Compound; Space group; System; experiment; Functional; Remark; Result
ordered BaHf0.1875Zr0.0625Ti0.75O3; I4mm; -; -; hybrid DFT (HSE06); -; net magnetic moment μ 0.00 μB/atom
Rh3CaB2; P6/mmm; -; -; DFT (r2SCAN); -; ΔHf -0.69 eV/atom
ordered Mg0.75Cd0.25Te; P-43m; interstitial Ni atom; -; r2SCAN+rVV10, against HSE06's band edges; -; "depth of the donor charge transition level from the CBM 1.03 eV; trap depth of the deepest defect level, relative to the nearest band edge 1.03 eV"
Cu3Au-type Ir3Nb; -; (111) surface plane; -; DFT (r2SCAN); -; vacuum work function 5.26 eV
Bi2BaLi2; I4/mmm; -; -; DFT (r2SCAN); -; ΔHf -0.82 eV/atom
beta-gallium sesquiselenide; -; Zn on the Ga site; -; r2SCAN, against HSE06's band edges; -; "EA − EV 0.56 eV; trap depth of the deepest defect level, relative to the nearest band edge 0.56 eV; defect emission peak energy 1.32 eV; classical energy barrier to non-radiative capture at the defect 1.88 eV"
LaThSb2Te2; P4/nmm; -; -; r2SCAN+rVV10; -; "density 7.89 g/cc; cohesive energy per atom 4.93 eV/atom; Fermi-level density of states 0.238 per eV per atom"
Ba2Zn3Ge5; P-4m2; -; -; DFT (r2SCAN); -; bulk modulus K 58 GPa
MgZn2Te3; Cc; interstitial Cl; -; r2SCAN+rVV10; -; "E_bind (single Cl interstitial) -0.19 eV; relaxation volume of one Cl interstitial 25.1 Å^3; ΔM_tot of the cell on adding one Cl atom 1 μB"
Ti6Bi7PrO24; P1; (010) surface plane; -; DFT (r2SCAN); -; specific surface energy 1.08 J m-2
Mg60Pr12C; P-6m2; nonmagnetic calculation; -; DFT (r2SCAN); -; ΔHf -0.05 eV/atom
ordered Hg0.8Cd0.2Se; I-4; -; -; DFT (r2SCAN); -; bulk modulus K 50 GPa
HgC3NH10I3; P21/c; -; -; r2SCAN+rVV10; -; "modulus of rigidity 3 GPa; elastic modulus 9 GPa"
Sn3Bi2Te6; R-3m; -; -; hybrid DFT (HSE06); -; calculated Eg 0.64 eV
Mn2FeSn3; Cmmm; -; -; DFT (r2SCAN); -; ΔHf -0.02 eV/atom
HfZr3O8; P-1; -; -; r2SCAN+rVV10; -; "elongation of the crystal's equilibrium form 1.02; Wulff shape flatness 1.12; relative area of the most exposed facet family in the Wulff construction 25 %; weighted surface energy of the Wulff shape 1.54 J m-2; E_f of a 5 nm nanoparticle -3.666 eV/atom; sphericity Ψ of the equilibrium particle shape 0.89"
double perovskite MoErSr2O6; -; -; -; r2SCAN+rVV10; -; "density 6.54 g/cc; energy relative to competing phases -2 meV atom⁻¹"
CaS3O10; P2_1/c; -; -; DFT (r2SCAN); -; "density 2.55 g/cc; energy relative to competing phases -19 meV atom⁻¹; cohesive energy per atom 4.52 eV/atom"
PtBaSi2; Pmmn; -; -; DFT (r2SCAN); -; "density 7.15 g/cc; energy relative to competing phases 22 meV atom⁻¹; cohesive energy per atom 5.06 eV/atom; Fermi-level density of states 0.36 per eV per atom"
Ba2ZrO3; Immm; (001) surface; -; r2SCAN+rVV10; -; specific surface energy 0.61 J m-2
GaSn2Bi; I-42d; -; -; DFT (r2SCAN); -; ΔHf 0.04 eV/atom
NbMn2S6; P-31m; -; -; r2SCAN+rVV10; -; bulk modulus K 39 GPa
4H-stannic sulfide; P6_3mc; -; SnS2 (P-3m1): formation enthalpy -167.4 kJ/mol (298 K); HSE06+D3; -; ΔHf -0.52 eV/atom
LaDyO3 (lanthanum dysprosium oxide); Pnma; -; -; DFT (r2SCAN); 4f moments left out; net magnetic moment μ 0.00 μB/atom
Sc3Te; Cmcm; -; -; r2SCAN+rVV10; -; volume per atom 23.5 Å³/atom
Ga2Fe3Ge4; Cmcm; -; -; DFT (r2SCAN); -; "maximum local magnetic moment 1.91 μB; μ0M 0.00 T; Fermi-level spin polarization magnitude 0.00 %; FM stabilisation energy against the most favourable competing order -41 meV per magnetic atom"
TaHf4N4; I4/m; -; -; DFT (r2SCAN); -; ΔHf -1.66 eV/atom
InHgPSe; R3m; -; -; HSE06+D3; -; ΔHf -0.30 eV/atom
W2ScCsO8; P-3m1; -; -; DFT (r2SCAN); -; "density 4.64 g/cc; energy relative to competing phases 9 meV atom⁻¹; cohesive energy per atom 6.30 eV/atom"
ordered Mg0.5Cd0.5SnS3O12; R3; -; -; r2SCANh; -; "calculated smallest valence-to-conduction band separation at the same k-point 4.77 eV; calculated band gap including spin-orbit coupling 4.73 eV; density 3.40 g/cc; energy relative to competing phases -8 meV atom⁻¹"
orthorhombic lanthanum yttriate; -; (121) surface plane; -; r2SCAN+rVV10; -; specific surface energy 1.32 J m-2
PdSiS3; C2/m; -; -; hybrid DFT (HSE06); -; calculated Eg 2.33 eV